Simulation summary

formula & case & method & remark & Cu 2p3/2 core-level binding energy (CLBE, Fermi-level reference, aligned to one measured peak) [eV] & copper 2p3/2 core-electron binding energy shift (ΔCEBE) from the same level in the substrate [eV] \\
\hline
bare Cu(111) & surface Cu atom (bonded to 9 Cu, and to Al of the adsorbate; level with the adsorbate-free surface's top heavy atom) beside intact adsorbed AlH3(NMe3), coverage 1.14 per nm² & PBEsol ΔSCF on r2SCAN+rVV10 geometries & its lab check passed, but had no case like this; at best metastable, as a reacted form is lower & 932.71 & -0.10 \\